Calculated properties

crystal & symmetry & method & plasma frequency [eV] & rms Fermi velocity [×10⁵ m/s] & resistivity times mean free path [×10⁻¹⁶ Ω m²] & lowest plasma frequency [eV] & highest plasma frequency [eV] & resistivity times mean free path along best axis [×10⁻¹⁶ Ω m²] \\
\hline
Fe₂Pd₅Pt₅ intermetallic & C2/m, No. 12 & r²SCAN & 4.46 & 4.00 & 12.4 & 4.19 & 4.69 & 11.3 \\
SrLaRh2Al4 & Amm2 & r²SCAN & 3.56 & 4.61 & 19.0 & 3.03 & 4.07 & 15.5 \\
Ti₂V₃W₂ intermetallic & R3̄m, No. 166 & r²SCAN & 3.42 & 2.72 & 12.5 & 2.64 & 3.75 & 10.3 \\
YCoZn₂ intermetallic & Cmcm, No. 63 & r²SCAN & 2.92 & 3.54 & 22.1 & 2.31 & 3.46 & 15.3 \\